First-principles data

[the study of adsorption in HSE06 (starting from r2SCAN+rVV10's structures)] WNb4Se10 (No. 63), (001) slab, slab: large: HSE06 adsorption energy of CO = 0.01 eV